First-principles data

formula; space group; method; 532 nm k value of the film; refractive index n of the film at 532 nm
O12PbSnTi2W2; Pc; r²SCAN with the gap of HSE06, with independent particles; 0.00; 2.75
Ge4MoN14Th4Ti; P1; r²SCAN with the gap of HSE06, with independent particles; 0.00; 2.62
zinc-blende GaN; -; r²SCAN with the gap of HSE06, with independent particles; 0.00; 2.34
C4Si3Ti; P3m1; r²SCAN with the gap of HSE06, with independent particles; 0.00; 3.73